{"formula": "Pd4Sr3Y", "sg": "Cm", "xc": "PET-MAD-S 1.6 (machine-learned potential)", "compression modulus [GPa]": 50}
{"formula": "Ca2CoNiO2", "sg": "I-42m", "xc": "MACE-MPA-0 (machine-learned potential)", "compression modulus [GPa]": 79}
{"formula": "Ni2PdPt3Si6", "sg": "Pmm2", "xc": "PET-OMat-S (machine-learned potential)", "compression modulus [GPa]": 164}
{"formula": "AsPdRu", "sg": "F-43m", "xc": "GGA-PBEsol", "compression modulus [GPa]": 201}